{"formula": "Cs3TaS2Se2", "sg": "Fmm2", "xc": "PBEsol", "atomic volume [Å3/atom]": 37.6}
{"formula": "SnCl3Br", "sg": "Pmn21", "case": "at 4.5 GPa", "xc": "PET-OMat-S+D3(BJ) (machine-learned potential)", "atomic volume [Å3/atom]": 25.4}
{"formula": "Fe₅Hf", "sg": "F4̄3m", "case": "7.5 GPa", "xc": "optPBE-vdW", "magnetic moment per atom [μ_B/atom]": 1.64}
{"formula": "Mn₅Ge", "sg": "Cmmm", "xc": "optB86b-vdW", "N(E) within ~0.2 eV of E_F [states/eV per atom]": 1.121, "spin polarization ratio near the Fermi energy [%]": 9.24, "maximum spin magnetic moment on a single atom [Bohr magnetons]": 2.442}